Simulation summary

When high-temperature hexagonal BaAl$_2$O$_4$ (uniaxially strained by +2.4% along [0001], zero transverse strain) is calculated with DFT (r2SCAN), the CBM effective mass is 0.45 m_e.
When orthorhombic BeCd$_2$SSe$_2$ (Imm2) is calculated with LMBJ, the CBM effective mass is 0.23 m_e.
When orthorhombic LiGaSe$_2$ (Ibam) is calculated with DFT (LDA), the CBM effective mass is 0.39 m_e.
When Mg2LaZnP3 (P63/mmc) is calculated with v2-sregTM, the CBM effective mass is 0.47 m_e.